Computed values

Pd₅InSe [P4/mmm] | r2SCAN meta-GGA | B_0 145 GPa
scandium trialuminide [P6₃/mmc] | r2SCAN meta-GGA | volume per atom 17.2 Å³ per atom
Hf₃TiSn₄O₁₂ [Pm] | r2SCAN meta-GGA | shear modulus G 53 GPa | Young's modulus of elasticity 138 GPa
Ni₅Cu₃ [R3̄m] | r2SCAN meta-GGA | density 9.27 g/cc | decomposition energy ΔE_d (compound minus competing phases) 15 meV atom⁻¹ | cohesive energy of the solid 4.35 eV atom⁻¹ | N(E_F) 0.84 per eV per atom
Ce₃Rh₄ [R3̄], (415̄0) face | r2SCAN meta-GGA | E_vac − E_F 3.28 eV
Ca₂Si₅N₈ [Cc] | r2SCAN meta-GGA | B_0 175 GPa
ilmenite zinc metastannate | HSE06 hybrid DFT (remark: or more) | smallest HSE06-calculated vertical energy difference between the electron band and the next band near the CB edge 3 eV
CaZn₂As₂ [P3̄m1] | HSE06 hybrid DFT | calculated bandgap energy 1.29 eV
Zr₃Ge₂ [P4/mbm] | r²SCAN+rVV10 | volume per atom 19.3 Å³ per atom
vanadium tetraphosphide [C2/c] | HSE06 hybrid DFT | calculated bandgap energy 1.03 eV
GaSe₂ [P1̄] | r²SCAN+D4 | ΔE_f -0.49 eV atom⁻¹
BaPb(BO₃)₂ [R3̄], face: (1 0 4), atoms: as cut | a search for surface states (r²SCAN) | calculated total in-gap energy width of surface states 1.95 eV | calculated energy by which filled surface states extend into the bandgap 1.09 eV | calculated band gap narrowing due to unoccupied surface states 0.86 eV
Tl₂MgTe₂ [Ibam], (110) face | r2SCAN meta-GGA | surface energy γ 0.21 J m-2
Mg₃Pd₃Au₂ [Pmmm], (001) face | r2SCAN meta-GGA | surface energy γ 1.21 J m-2
Cu3PSe2S2 [Pmn21] | HSE06 hybrid DFT | calculated bandgap energy 1.60 eV
Zn₈Ge₈Sb₁₅As [C2] | HSEsol | density 5.71 g/cc | decomposition energy ΔE_d (compound minus competing phases) 23 meV atom⁻¹